Calculations on GaFe5 (Cmmm) with r2SCAN meta-GGA yield a ΔE_f of -0.07 eV per atom.
Calculations on MgRu2P (Cmcm) (no spin) with r2SCAN meta-GGA yield a ΔE_f of -0.48 eV per atom.
With r2SCAN meta-GGA, we obtain for CuBiSe (Pmn21) a ΔE_f of -0.12 eV per atom.
Calculations on clinopyroxene CaZnGe2O6 (C2/c) with HSE06 hybrid DFT yield a ΔE_f of -2.03 eV per atom.
Calculations on InYSe3 (Pnma) with r2SCAN+rVV10 yield a ΔE_f of -1.36 eV per atom.
With r2SCAN+U, we obtain for TiLiNa2F6 (P21/c) a ΔE_f of -3.34 eV per atom.
Calculations on Ag3K3As2 (R-3m) with r2SCAN+rVV10 yield a ΔE_f of -0.43 eV per atom.
With r2SCAN meta-GGA, we obtain for RbScO2 (R-3m) a ΔE_f of -2.94 eV per atom.